Computed values

According to r2SCAN-D4//ωB97X-D3(BJ), gas-phase dissociative attachment (e + AlH₂(NH₂) → NH₂ + AlH₂⁻) (remark: not checked against measurements) has a thermochemical threshold energy at 0 K of 3.48 eV. According to CCSD(T)//ωB97X-D3(BJ), the gas-phase dissociative electron attachment e⁻ + InH2Et → InHEt⁻ + H (remark: not checked against measurements) has a thermochemical threshold energy at 0 K of 1.66 eV. According to PBE0-D3(BJ)//ωB97X-D3(BJ), the gas-phase dissociative electron attachment e⁻ + Sn(vinyl)2 → Sn(vinyl)⁻ + C2H3 (remark: not checked against measurements) has a thermochemical threshold energy at 0 K of 1.61 eV. At the CCSD(T)//ωB97X-D3(BJ) level, the gas-phase dissociative electron attachment e⁻ + tBuI → CH3CICH3 + CH3⁻ (parent molecule: tert-butyl iodide) (remark: not checked against measurements) shows a thermochemical threshold energy at 0 K of 3.66 eV. At the r2SCAN-D4//ωB97X-D3(BJ) level, the gas-phase dissociative electron attachment e⁻ + SiMeCl2 → SiMeCl⁻ + Cl (remark: not checked against measurements) shows a thermochemical threshold energy at 0 K of 2.66 eV. According to CCSD(T)//ωB97X-D3(BJ), the process CH₂Cl(g) + e⁻ → CH₂(g) + Cl⁺(g) + 2e⁻ (remark: not checked against measurements) has a thermochemical threshold energy at 0 K of 16.89 eV. According to PBE0-D3(BJ)//ωB97X-D3(BJ), the gas-phase dissociative electron attachment e⁻ + GaMe(PH3) → Ga(PH3) + CH3⁻ (remark: not checked against measurements) has a thermochemical threshold energy at 0 K of 2.50 eV. At the B2GP-PLYP-D3(BJ)//ωB97X-D3(BJ) level, the gas-phase dissociative electron attachment e⁻ + SiEtCl2 → SiCl2 + C2H5⁻ (remark: not checked against measurements) shows a thermochemical threshold energy at 0 K of 2.25 eV. At the CCSD(T)//ωB97X-D3(BJ) level, the gas-phase dissociative electron attachment e⁻ + HfH4 → HfH3⁻ + H (remark: not checked against measurements; a ground state's spin is unsure; spin-contaminated) shows a thermochemical threshold energy at 0 K of 2.75 eV. According to r2SCAN-D4//ωB97X-D3(BJ), the gas-phase ion-pair formation e⁻ + Pt(acac) → Pt⁺ + acac⁻ + e⁻ (acac: acetylacetonato) (remark: not checked against measurements; includes a large, rough spin-orbit shift) has a thermochemical threshold energy at 0 K of 9.59 eV. At the PBE0-D3(BJ)//ωB97X-D3(BJ) level, the gas-phase dissociative ionization e⁻ + SnMe4 → SnMe3 + CH3⁺ + 2 e⁻ (remark: not checked against measurements) shows a thermochemical threshold energy at 0 K of 12.89 eV. At the r2SCAN-D4//ωB97X-D3(BJ) level, the gas-phase dissociative ionization e⁻ + W(CO)(N2) → W(CO) + N2⁺ + 2 e⁻ (remark: not checked against measurements; a ground state's spin is unsure) shows a thermochemical threshold energy at 0 K of 16.72 eV. At the B2GP-PLYP-D3(BJ)//ωB97X-D3(BJ) level, the gas-phase dissociative ionization e⁻ + MoCp2(NH2)2 → MoCp2(NH2) + NH2⁺ + 2 e⁻ (remark: not checked against measurements) shows a thermochemical threshold energy at 0 K of 13.24 eV. At the ωB97M-V//ωB97X-D3(BJ) level, the negative-ion formation pathway Se(CF₃) + e⁻ → CF₃⁻ + Se in the gas phase (remark: not checked against measurements) shows a thermochemical threshold energy at 0 K of 0.84 eV. According to B2GP-PLYP-D3(BJ)//ωB97X-D3(BJ), the gas-phase dissociative ionization e⁻ + SiCl3(NEtMe) → SiCl2(NEtMe) + Cl⁺ + 2 e⁻ (remark: not checked against measurements) has a thermochemical threshold energy at 0 K of 17.55 eV. At the B2GP-PLYP-D3(BJ)//ωB97X-D3(BJ) level, the gas-phase dissociative electron attachment e⁻ + tBuNH2 → CH3C(CH2)(CH3)NH2 + H⁻ (parent molecule: tert-butylamine) (remark: not checked against measurements) shows a thermochemical threshold energy at 0 K of 3.72 eV. According to CCSD(T)//ωB97X-D3(BJ), the gas-phase dissociative electron attachment e⁻ + BBr → B⁻ + Br (remark: not checked against measurements) has a thermochemical threshold energy at 0 K of 4.07 eV. At the B2GP-PLYP-D3(BJ)//ωB97X-D3(BJ) level, ion-pair production in the gas phase (e + AlCl(OH₂) → H₂O⁺ + AlCl⁻ + e) (remark: not checked against measurements) shows a thermochemical threshold energy at 0 K of 12.67 eV. At the CCSD(T)//ωB97X-D3(BJ) level, the gas-phase dissociative ionization e⁻ + HC3N → C2H⁺ + CN + 2 e⁻ (parent molecule: cyanoacetylene) shows a thermochemical threshold energy at 0 K of 18.08 eV. According to PBE0-D3(BJ)//ωB97X-D3(BJ), the gas-phase ion-pair formation e⁻ + MoCl2(NCMe)2 → MoCl(NCMe)2⁺ + Cl⁻ + e⁻ (NCMe: acetonitrile) (remark: not checked against measurements) has a thermochemical threshold energy at 0 K of 6.08 eV. According to r2SCAN-D4//ωB97X-D3(BJ), the gas-phase ion-pair formation e⁻ + Al(NMe3) → Al⁻ + NMe3⁺ + e⁻ (remark: not checked against measurements) has a thermochemical threshold energy at 0 K of 7.57 eV. At the CCSD(T)//ωB97X-D3(BJ) level, the gas-phase dissociative ionization e⁻ + Rh(chd) → Rh + chd⁺ + 2 e⁻ (chd: 1,3-cyclohexadiene) (remark: not checked against measurements; some of this molecule's thresholds have a large triples correction; a ground state's spin is unsure; an atom's spin-orbit lowering may be too small) shows a thermochemical threshold energy at 0 K of 10.36 eV. According to ωB97M-V//ωB97X-D3(BJ), the gas-phase dissociative electron attachment e⁻ + CHF2CHF → CHF2CH + F⁻ (parent molecule: 1,2,2-trifluoroethyl radical) (remark: not checked against measurements) has a thermochemical threshold energy at 0 K of 1.89 eV. According to CCSD(T)//ωB97X-D3(BJ), the gas-phase ion-pair formation e⁻ + ZrMeCl3 → ZrCl3⁺ + CH3⁻ + e⁻ (remark: not checked against measurements) has a thermochemical threshold energy at 0 K of 10.83 eV. At the r2SCAN-D4//ωB97X-D3(BJ) level, the gas-phase dissociative ionization e⁻ + FeCpEt(CO) → FeCpEt⁺ + CO + 2 e⁻ (remark: not checked against measurements; a ground state's spin is unsure; a structure keeps a stray imaginary mode) shows a thermochemical threshold energy at 0 K of 8.61 eV. According to r2SCAN-D4//ωB97X-D3(BJ), gas-phase dissociative attachment (e + Mg(CF₃)Cl → CF₃ + MgCl⁻) (remark: not checked against measurements) has a thermochemical threshold energy at 0 K of 1.10 eV. According to ωB97M-V//ωB97X-D3(BJ), dissociative electron attachment to gas-phase BH₂(SiH₃) forming SiH₃⁻ and BH₂ (remark: not checked against measurements) has a thermochemical threshold energy at 0 K of 2.27 eV. At the r2SCAN-D4//ωB97X-D3(BJ) level, gas-phase dissociative attachment (e + CoCl₂(AsH₃) → AsH₃ + CoCl₂⁻) (remark: not checked against measurements) shows a thermochemical threshold energy at 0 K of -1.93 eV. At the ωB97M-V//ωB97X-D3(BJ) level, the gas-phase dissociative electron attachment e⁻ + AsEt2 → AsEt + C2H5⁻ (remark: not checked against measurements) shows a thermochemical threshold energy at 0 K of 2.68 eV. At the r2SCAN-D4//ωB97X-D3(BJ) level, the electron-induced dipolar dissociation of gaseous BCl₂(NSi₂H₆) into BCl₂⁺ and NSi₂H₆⁻ (remark: not checked against measurements) shows a thermochemical threshold energy at 0 K of 10.04 eV. At the ωB97M-V//ωB97X-D3(BJ) level, the gas-phase dissociative ionization e⁻ + CH2FCN → CHFCN⁺ + H + 2 e⁻ (parent molecule: fluoroacetonitrile) shows a thermochemical threshold energy at 0 K of 13.68 eV. At the ωB97M-V//ωB97X-D3(BJ) level, the gas-phase dissociative electron attachment e⁻ + SnMe3(NEt2) → SnMe3 + NEt2⁻ (remark: not checked against measurements) shows a thermochemical threshold energy at 0 K of 2.04 eV.